DFT (PBEsol) run on TiHfSi4 (space group F222), on the lattice of TiNbSi4 finished: DOS within ~0.2 eV of E_F = 0.325 states/eV per atom
DFT (PBE) run on KTiS2 (space group R-3m), +3% biaxial strain in the (11-20) plane finished: DOS within ~0.2 eV of E_F = 0.444 states/eV per atom, ⟨v_F⟩ = 1.787 10⁵ m/s, near-E_F spin polarization = 71.85 %, highest spin moment of any atom = 0.797 μB, E_strain = 12.71 meV atom⁻¹, mean in-plane normal stress in the tension-positive convention = 3.192 GPa